DFT results

r²SCAN ΔSCF on r²SCAN+rVV10 geometries predicts that a surface O atom (bonded to Hf, and to Hf of the adsorbate; 0.6 Å above the adsorbate-free surface's top heavy atom) beside the adsorbed product of the step Hf(NMe2)3* → Hf(NMe2)2* + NMe2* (earlier: Hf(NMe2)4 dissociates at its bond to NMe2) on bare monoclinic HfO2(-111) (coverage 0.76 per nm²) (remark: its lab check passed, but had no case like this; the product may have lower forms) has a core-level O 1s binding energy (from the vacuum level of the adsorbate-free surface, calibrated to one measured line) of 534.86 eV, a core-level O 1s binding-energy shift (relative to the substrate's own line) of -0.63 eV, an initial-state part of the O 1s shift (relative to the substrate's own line) of -0.60 eV and a final-state (screening) part of the O 1s shift (relative to the substrate's own line) of -0.03 eV.